Mo₃S₄SeTe (Cm, #8), isolated sheet, layer number N = 1 | PBE+D3(BJ) (remark: doubtful) | CBM depth below vacuum: 3.65 eV